Simulation summary

Crystal & Symmetry & Method & Maximum on-site magnetic moment [Bohr magnetons] & μ_0M_s [T] & min(E$_{non}$-FM) − E$_{FM}$ [meV per magnetic atom] & experiment \\
\hline
MnBr2 & P-3m1 & r2SCAN+rVV10 & 4.49 & 0.00 & -4.5 & ordered moment = 5 μB (trigonal, for Mn, 1.35 K) \\